Computed values

layered hexagonal aluminum nitride in P6$_3$/mmc, (11$\bar{2}$0) surface, 8.3-Å-thick slab / r2SCAN+D3(BJ) / surface energy γ 2.52 J/m2
aluminum arsenide, (110) surface, 6.1-Å-thick slab / PBE / surface energy γ 0.76 J/m2
tetragonal NiRu intermetallic in P4/mmm, (110) surface, 5.4-Å-thick slab / PBEsol / surface energy γ 2.94 J/m2
C1b MnPtSb, (110) surface, 4.4-Å-thick slab / PBEsol (remark: doubtful: it includes the strain energy of another functional's geometry) / surface energy γ 1.32 J/m2